First-principles data

Pd5InP in P4/mmm, r2SCAN structure by HSE06 + Boltzmann transport with a constant mean free path (remark: the same calculation in r2SCAN missed its lab check; a component's sign depends on the scattering that is assumed) -> initial slope dρ_H/dB of the ordinary Hall resistivity for B ∥ a at 295 K (negative if electron-like) -3.03 ×10⁻¹⁰ m³/C, low-field ordinary Hall coeff. (295 K, B ∥ c, n-type negative) 5.30 ×10⁻¹⁰ m³/C, low-field ordinary Hall constant at 295 K, averaged over field directions (positive if hole-like) -0.255 ×10⁻¹⁰ m³/C
Pd2B in Pnnm, axes c < a < b by r2SCAN + Boltzmann transport with electron-phonon scattering (remark: this method missed its lab check on Hall coefficients for a constant mean free path; so anisotropic that a polycrystal's value can lie far from the mean) -> initial slope dρ_H/dB of the ordinary Hall resistivity for B ∥ a at 295 K (negative if electron-like) 1.49 ×10⁻¹⁰ m³/C, initial slope dρ_H/dB of the ordinary Hall resistivity for B ∥ b at 295 K (negative if electron-like) -0.556 ×10⁻¹⁰ m³/C, low-field ordinary Hall coeff. (295 K, B ∥ c, n-type negative) 0.875 ×10⁻¹⁰ m³/C, low-field ordinary Hall constant at 295 K, averaged over field directions (positive if hole-like) 0.603 ×10⁻¹⁰ m³/C, lattice-scattering-limited Hall mobility at 295 K based on averages over directions 5.5 cm² V⁻¹ s⁻¹
alpha-ZrSi in Pnma, axes b < c < a by r2SCAN + Boltzmann transport with electron-phonon scattering (remark: this method missed its lab check on Hall coefficients for a constant mean free path) -> initial slope dρ_H/dB of the ordinary Hall resistivity for B ∥ a at 295 K (negative if electron-like) -14.0 ×10⁻¹⁰ m³/C, initial slope dρ_H/dB of the ordinary Hall resistivity for B ∥ b at 295 K (negative if electron-like) -28.9 ×10⁻¹⁰ m³/C, low-field ordinary Hall coeff. (295 K, B ∥ c, n-type negative) -6.58 ×10⁻¹⁰ m³/C, low-field ordinary Hall constant at 295 K, averaged over field directions (positive if hole-like) -16.5 ×10⁻¹⁰ m³/C, lattice-scattering-limited Hall mobility at 295 K based on averages over directions 85 cm² V⁻¹ s⁻¹
HgTl in Pm-3m, r2SCAN structure by r2SCAN + SOC + Boltzmann transport with a constant mean free path (remark: the same calculation in r2SCAN missed its lab check) -> normal Hall coefficient at 295 K (low field, negative for n-type conduction) -2.54 ×10⁻¹⁰ m³/C
Sn2Au7Rb4 in R-3m, structure optimized with r2SCAN by LAK + Boltzmann transport with a constant mean free path (remark: the same calculation in r2SCAN missed its lab check) -> initial slope dρ_H/dB of the ordinary Hall resistivity for B ∥ a at 295 K (negative if electron-like) -5.55 ×10⁻¹⁰ m³/C, low-field ordinary Hall coeff. (295 K, B ∥ c, n-type negative) -29.7 ×10⁻¹⁰ m³/C, low-field ordinary Hall constant at 295 K, averaged over field directions (positive if hole-like) -13.6 ×10⁻¹⁰ m³/C
Sn3GaHf5 in P6_3/mcm, structure optimized with r2SCAN by HSE06 + Boltzmann transport with a constant mean free path (remark: the same calculation in r2SCAN missed its lab check; so anisotropic that a polycrystal's value can lie far from the mean) -> initial slope dρ_H/dB of the ordinary Hall resistivity for B ∥ a at 295 K (negative if electron-like) -0.942 ×10⁻¹⁰ m³/C, low-field ordinary Hall coeff. (295 K, B ∥ c, n-type negative) -6.44 ×10⁻¹⁰ m³/C, low-field ordinary Hall constant at 295 K, averaged over field directions (positive if hole-like) -2.77 ×10⁻¹⁰ m³/C
Ni3Li5N3 in P-62m, structure optimized with r2SCAN by r2SCAN + Boltzmann transport with a constant relaxation time (remark: this method missed its lab check on Hall coefficients for a constant mean free path; a component's sign depends on the scattering that is assumed; so anisotropic that a polycrystal's value can lie far from the mean; numerically unsure, as it hardly conducts in one direction) -> initial slope dρ_H/dB of the ordinary Hall resistivity for B ∥ a at 295 K (negative if electron-like) -0.542 ×10⁻¹⁰ m³/C, low-field ordinary Hall coeff. (295 K, B ∥ c, n-type negative) -18.8 ×10⁻¹⁰ m³/C, low-field ordinary Hall constant at 295 K, averaged over field directions (positive if hole-like) -6.63 ×10⁻¹⁰ m³/C
CaGe in Cmcm, structure optimized with r2SCAN, axes chosen so that b > a > c by LAK + Boltzmann transport with a constant relaxation time (remark: the same calculation in r2SCAN missed its lab check on Hall coefficients for a constant mean free path; the mean Hall coefficient's sign depends on the scattering that is assumed; so anisotropic that a polycrystal's value can lie far from the mean) -> initial slope dρ_H/dB of the ordinary Hall resistivity for B ∥ a at 295 K (negative if electron-like) -4.59 ×10⁻¹⁰ m³/C, initial slope dρ_H/dB of the ordinary Hall resistivity for B ∥ b at 295 K (negative if electron-like) 15.8 ×10⁻¹⁰ m³/C, low-field ordinary Hall coeff. (295 K, B ∥ c, n-type negative) 3.69 ×10⁻¹⁰ m³/C, low-field ordinary Hall constant at 295 K, averaged over field directions (positive if hole-like) 4.97 ×10⁻¹⁰ m³/C
LuMo6Se8 in R-3, r2SCAN structure by LAK + Boltzmann transport with a constant relaxation time (remark: the same calculation in r2SCAN missed its lab check on Hall coefficients for a constant mean free path; the mean Hall coefficient's sign depends on the scattering that is assumed; so anisotropic that a polycrystal's value can lie far from the mean) -> initial slope dρ_H/dB of the ordinary Hall resistivity for B ∥ a at 295 K (negative if electron-like) 13.7 ×10⁻¹⁰ m³/C, low-field ordinary Hall coeff. (295 K, B ∥ c, n-type negative) -22.0 ×10⁻¹⁰ m³/C, low-field ordinary Hall constant at 295 K, averaged over field directions (positive if hole-like) 1.78 ×10⁻¹⁰ m³/C
Ni2Sc3Si3 in Cmcm, relaxed using the r2SCAN functional, a the shortest axis and c the longest by HSE06 + Boltzmann transport with a constant relaxation time (remark: the same calculation in r2SCAN missed its lab check on Hall coefficients for a constant mean free path) -> initial slope dρ_H/dB of the ordinary Hall resistivity for B ∥ a at 295 K (negative if electron-like) -7.00 ×10⁻¹⁰ m³/C, initial slope dρ_H/dB of the ordinary Hall resistivity for B ∥ b at 295 K (negative if electron-like) 4.98 ×10⁻¹⁰ m³/C, low-field ordinary Hall coeff. (295 K, B ∥ c, n-type negative) 10.3 ×10⁻¹⁰ m³/C, low-field ordinary Hall constant at 295 K, averaged over field directions (positive if hole-like) 2.76 ×10⁻¹⁰ m³/C
In4Ni2Lu5 in Pbam, structure optimized with r2SCAN, axes chosen so that b > a > c by PBEsol + Boltzmann transport with a constant relaxation time (remark: the same calculation in r2SCAN missed its lab check on Hall coefficients for a constant mean free path; so anisotropic that a polycrystal's value can lie far from the mean) -> initial slope dρ_H/dB of the ordinary Hall resistivity for B ∥ a at 295 K (negative if electron-like) -3.16 ×10⁻¹⁰ m³/C, initial slope dρ_H/dB of the ordinary Hall resistivity for B ∥ b at 295 K (negative if electron-like) 2.19 ×10⁻¹⁰ m³/C, low-field ordinary Hall coeff. (295 K, B ∥ c, n-type negative) 2.73 ×10⁻¹⁰ m³/C, low-field ordinary Hall constant at 295 K, averaged over field directions (positive if hole-like) 0.588 ×10⁻¹⁰ m³/C
Zr3O in R-3c, structure optimized with r2SCAN by HSE06 + Boltzmann transport with a constant relaxation time (remark: the same calculation in r2SCAN missed its lab check on Hall coefficients for a constant mean free path; a component's sign depends on the scattering that is assumed; so anisotropic that a polycrystal's value can lie far from the mean) -> initial slope dρ_H/dB of the ordinary Hall resistivity for B ∥ a at 295 K (negative if electron-like) -9.36 ×10⁻¹⁰ m³/C, low-field ordinary Hall coeff. (295 K, B ∥ c, n-type negative) -15.9 ×10⁻¹⁰ m³/C, low-field ordinary Hall constant at 295 K, averaged over field directions (positive if hole-like) -11.5 ×10⁻¹⁰ m³/C
RhLi4H4 in I4/m, structure optimized with r2SCAN by r2SCAN + Boltzmann transport with a constant relaxation time (remark: this method missed its lab check on Hall coefficients for a constant mean free path; a component's sign depends on the scattering that is assumed) -> initial slope dρ_H/dB of the ordinary Hall resistivity for B ∥ a at 295 K (negative if electron-like) 0.263 ×10⁻¹⁰ m³/C, low-field ordinary Hall coeff. (295 K, B ∥ c, n-type negative) -7.50 ×10⁻¹⁰ m³/C, low-field ordinary Hall constant at 295 K, averaged over field directions (positive if hole-like) -2.32 ×10⁻¹⁰ m³/C
Ru12Sc2P7 in P-6, structure optimized with r2SCAN by r2SCAN + SOC + Boltzmann transport with a constant relaxation time (remark: the same calculation in r2SCAN missed its lab check on Hall coefficients for a constant mean free path; so anisotropic that a polycrystal's value can lie far from the mean) -> initial slope dρ_H/dB of the ordinary Hall resistivity for B ∥ a at 295 K (negative if electron-like) 1.25 ×10⁻¹⁰ m³/C, low-field ordinary Hall coeff. (295 K, B ∥ c, n-type negative) 5.04 ×10⁻¹⁰ m³/C, low-field ordinary Hall constant at 295 K, averaged over field directions (positive if hole-like) 2.52 ×10⁻¹⁰ m³/C
Cr5B3 in I4/mcm, structure optimized with r2SCAN by LAK + Boltzmann transport with a constant mean free path (remark: the same calculation in r2SCAN missed its lab check) -> initial slope dρ_H/dB of the ordinary Hall resistivity for B ∥ a at 295 K (negative if electron-like) -1.18 ×10⁻¹⁰ m³/C, low-field ordinary Hall coeff. (295 K, B ∥ c, n-type negative) -2.34 ×10⁻¹⁰ m³/C, low-field ordinary Hall constant at 295 K, averaged over field directions (positive if hole-like) -1.57 ×10⁻¹⁰ m³/C
C14 Os2Y, structure optimized with r2SCAN by r2SCAN + Boltzmann transport with a constant relaxation time (remark: this method missed its lab check on Hall coefficients for a constant mean free path; a component's sign depends on the scattering that is assumed) -> initial slope dρ_H/dB of the ordinary Hall resistivity for B ∥ a at 295 K (negative if electron-like) 2.30 ×10⁻¹⁰ m³/C, low-field ordinary Hall coeff. (295 K, B ∥ c, n-type negative) -2.04 ×10⁻¹⁰ m³/C, low-field ordinary Hall constant at 295 K, averaged over field directions (positive if hole-like) 0.850 ×10⁻¹⁰ m³/C
TlMgY in P-62m, structure optimized with r2SCAN by r2SCAN + Boltzmann transport with a constant relaxation time (remark: this method missed its lab check on Hall coefficients for a constant mean free path; the mean Hall coefficient's sign depends on the scattering that is assumed; so anisotropic that a polycrystal's value can lie far from the mean) -> initial slope dρ_H/dB of the ordinary Hall resistivity for B ∥ a at 295 K (negative if electron-like) -31.8 ×10⁻¹⁰ m³/C, low-field ordinary Hall coeff. (295 K, B ∥ c, n-type negative) 290 ×10⁻¹⁰ m³/C, low-field ordinary Hall constant at 295 K, averaged over field directions (positive if hole-like) 75.6 ×10⁻¹⁰ m³/C
CsCl-type RhSc, structure optimized with r2SCAN by LAK + Boltzmann transport with a constant mean free path (remark: the same calculation in r2SCAN missed its lab check) -> normal Hall coefficient at 295 K (low field, negative for n-type conduction) 1.86 ×10⁻¹⁰ m³/C
Cu in Fm-3m, r2SCAN structure by r2SCAN + Boltzmann transport with a constant relaxation time (remark: this method missed its lab check on Hall coefficients for a constant mean free path) -> normal Hall coefficient at 295 K (low field, negative for n-type conduction) -0.452 ×10⁻¹⁰ m³/C
AgLi in I4_1/amd, structure optimized with r2SCAN by LAK + Boltzmann transport with a constant mean free path (remark: the same calculation in r2SCAN missed its lab check; the lattice has imaginary phonons at 295 K in one or more functionals; the mean Hall coefficient's sign depends on the scattering that is assumed) -> initial slope dρ_H/dB of the ordinary Hall resistivity for B ∥ a at 295 K (negative if electron-like) -1.16 ×10⁻¹⁰ m³/C, low-field ordinary Hall coeff. (295 K, B ∥ c, n-type negative) -1.15 ×10⁻¹⁰ m³/C, low-field ordinary Hall constant at 295 K, averaged over field directions (positive if hole-like) -1.15 ×10⁻¹⁰ m³/C
Ni2La2I in P-6m2, structure optimized with r2SCAN by r2SCAN + SOC + Boltzmann transport with a constant relaxation time (remark: the same calculation in r2SCAN missed its lab check on Hall coefficients for a constant mean free path; without dispersion, so weakly bound layers or chains may lie too far apart; the mean Hall coefficient's sign depends on the scattering that is assumed; so anisotropic that a polycrystal's value can lie far from the mean) -> initial slope dρ_H/dB of the ordinary Hall resistivity for B ∥ a at 295 K (negative if electron-like) -2.63 ×10⁻¹⁰ m³/C, low-field ordinary Hall coeff. (295 K, B ∥ c, n-type negative) 6.11 ×10⁻¹⁰ m³/C, low-field ordinary Hall constant at 295 K, averaged over field directions (positive if hole-like) 0.285 ×10⁻¹⁰ m³/C
L10 RhV, structure optimized with r2SCAN by LAK + Boltzmann transport with a constant mean free path (remark: the same calculation in r2SCAN missed its lab check; the lattice has imaginary phonons at 295 K in one or more functionals) -> initial slope dρ_H/dB of the ordinary Hall resistivity for B ∥ a at 295 K (negative if electron-like) 0.955 ×10⁻¹⁰ m³/C, low-field ordinary Hall coeff. (295 K, B ∥ c, n-type negative) 0.438 ×10⁻¹⁰ m³/C, low-field ordinary Hall constant at 295 K, averaged over field directions (positive if hole-like) 0.783 ×10⁻¹⁰ m³/C
pyrite-type NiAs2 in Pa-3, structure optimized with r2SCAN by r2SCAN + SOC + Boltzmann transport with a constant relaxation time (remark: the same calculation in r2SCAN missed its lab check on Hall coefficients for a constant mean free path) -> normal Hall coefficient at 295 K (low field, negative for n-type conduction) 18.8 ×10⁻¹⁰ m³/C
PbY3C in Pm-3m, structure optimized with r2SCAN by r2SCAN + SOC + Boltzmann transport with a constant relaxation time (remark: the same calculation in r2SCAN missed its lab check on Hall coefficients for a constant mean free path) -> normal Hall coefficient at 295 K (low field, negative for n-type conduction) -7.14 ×10⁻¹⁰ m³/C
SnAgLu in P6_3mc, structure optimized with r2SCAN by r2SCAN + SOC + Boltzmann transport with a constant mean free path (remark: the same calculation in r2SCAN missed its lab check; the mean Hall coefficient's sign depends on the scattering that is assumed; so anisotropic that a polycrystal's value can lie far from the mean) -> initial slope dρ_H/dB of the ordinary Hall resistivity for B ∥ a at 295 K (negative if electron-like) -19.9 ×10⁻¹⁰ m³/C, low-field ordinary Hall coeff. (295 K, B ∥ c, n-type negative) 0.757 ×10⁻¹⁰ m³/C, low-field ordinary Hall constant at 295 K, averaged over field directions (positive if hole-like) -13.0 ×10⁻¹⁰ m³/C
SrNiSn3 in I4mm, r2SCAN structure by PBEsol + Boltzmann transport with a constant mean free path (remark: the same calculation in r2SCAN missed its lab check; a component's sign depends on the scattering that is assumed) -> initial slope dρ_H/dB of the ordinary Hall resistivity for B ∥ a at 295 K (negative if electron-like) 0.765 ×10⁻¹⁰ m³/C, low-field ordinary Hall coeff. (295 K, B ∥ c, n-type negative) 0.503 ×10⁻¹⁰ m³/C, low-field ordinary Hall constant at 295 K, averaged over field directions (positive if hole-like) 0.677 ×10⁻¹⁰ m³/C
GaPtLu in Pnma, r²SCAN geometry, b < a < c setting by r2SCAN + SOC + Boltzmann transport with a constant relaxation time (remark: the same calculation in r2SCAN missed its lab check on Hall coefficients for a constant mean free path; a component's sign depends on the scattering that is assumed; so anisotropic that a polycrystal's value can lie far from the mean) -> initial slope dρ_H/dB of the ordinary Hall resistivity for B ∥ a at 295 K (negative if electron-like) 4.85 ×10⁻¹⁰ m³/C, initial slope dρ_H/dB of the ordinary Hall resistivity for B ∥ b at 295 K (negative if electron-like) 2.42 ×10⁻¹⁰ m³/C, low-field ordinary Hall coeff. (295 K, B ∥ c, n-type negative) 0.756 ×10⁻¹⁰ m³/C, low-field ordinary Hall constant at 295 K, averaged over field directions (positive if hole-like) 2.67 ×10⁻¹⁰ m³/C
HgHf2 in I4/mmm, structure optimized with r2SCAN by LAK + Boltzmann transport with a constant mean free path (remark: the same calculation in r2SCAN missed its lab check; the lattice has imaginary phonons at 295 K in one or more functionals; the mean Hall coefficient's sign depends on the scattering that is assumed) -> initial slope dρ_H/dB of the ordinary Hall resistivity for B ∥ a at 295 K (negative if electron-like) 0.620 ×10⁻¹⁰ m³/C, low-field ordinary Hall coeff. (295 K, B ∥ c, n-type negative) 0.526 ×10⁻¹⁰ m³/C, low-field ordinary Hall constant at 295 K, averaged over field directions (positive if hole-like) 0.589 ×10⁻¹⁰ m³/C
NiAs-type ScTe, structure optimized with r2SCAN by PBEsol + Boltzmann transport with a constant relaxation time (remark: the same calculation in r2SCAN missed its lab check on Hall coefficients for a constant mean free path; without dispersion, so weakly bound layers or chains may lie too far apart; so anisotropic that a polycrystal's value can lie far from the mean) -> initial slope dρ_H/dB of the ordinary Hall resistivity for B ∥ a at 295 K (negative if electron-like) -1.27 ×10⁻¹⁰ m³/C, low-field ordinary Hall coeff. (295 K, B ∥ c, n-type negative) 8.17 ×10⁻¹⁰ m³/C, low-field ordinary Hall constant at 295 K, averaged over field directions (positive if hole-like) 1.88 ×10⁻¹⁰ m³/C
IrTe2 in C2, r²SCAN geometry, b < a < c setting by LAK + Boltzmann transport with a constant relaxation time (remark: the same calculation in r2SCAN missed its lab check on Hall coefficients for a constant mean free path; without dispersion, so weakly bound layers or chains may lie too far apart; the mean Hall coefficient's sign depends on the scattering that is assumed; so anisotropic that a polycrystal's value can lie far from the mean) -> low-field ordinary Hall constant at 295 K, averaged over field directions (positive if hole-like) -5.90 ×10⁻¹⁰ m³/C
Sn3Zr5C in P6_3/mcm, structure optimized with r2SCAN by PBEsol + Boltzmann transport with a constant mean free path (remark: the same calculation in r2SCAN missed its lab check; so anisotropic that a polycrystal's value can lie far from the mean) -> initial slope dρ_H/dB of the ordinary Hall resistivity for B ∥ a at 295 K (negative if electron-like) -1.80 ×10⁻¹⁰ m³/C, low-field ordinary Hall coeff. (295 K, B ∥ c, n-type negative) -8.44 ×10⁻¹⁰ m³/C, low-field ordinary Hall constant at 295 K, averaged over field directions (positive if hole-like) -4.02 ×10⁻¹⁰ m³/C
L12 Al3Zr in Pm-3m, r2SCAN structure by HSE06 + Boltzmann transport with a constant mean free path (remark: the same calculation in r2SCAN missed its lab check) -> normal Hall coefficient at 295 K (low field, negative for n-type conduction) -2.45 ×10⁻¹⁰ m³/C